Si, Pt_Si defect, charge -1, spin 1/2, about C1 symmetry, nucleus: Si with 1 Pt at 2.31 Å and 3 Si at 2.31 to 2.41 Å, 2.31 Å from the atom with the most spin by DD-PBE0 on HSE06 geometries (remark: not the lowest state that a search found; the ground state is unsure; rough, as it's sensitive to the k-mesh; the isotropic part lacks core polarization) => ²⁹Si a_iso 21.2 MHz, ²⁹Si anisotropic hyperfine parameter b (with A∥ = a + 2b) 1.32 MHz